First-principles data

Compound; Space group; System; Theory; Remark; Result
orthorhombic Si1 Y1; Cmcm, #63; -; PBEsol + defect scattering theory; "not checked against measurements; this defect holds the excess only above a site fraction of about 2e-15 at 400 °C"; residual resistivity per at.% excess Si (dilute limit, off-center Si on the Y site as the compensating defect) 46.8 μΩ·cm
amorphous SiBCN containing 8 atomic percent hydrogen (modeled as Si28B24N54C8H10); -; reaction Si-C + HF → Si-F + H-C of one molecule with one Si-C bond, at one 1.98 Å bond picked for a low transition state, with the attacked Si bonded to 3 N and 1 C, and the leaving C to 1 B and 3 Si at angles of 97°, 102° and 136° to the bond; r2SCAN+rVV10; "the glass is a bond-switching model; this glass's gap and easiest reactions may be those of defects"; calculated E_LUMO − E_HOMO at Γ for the starting cell without the molecule 2.25 eV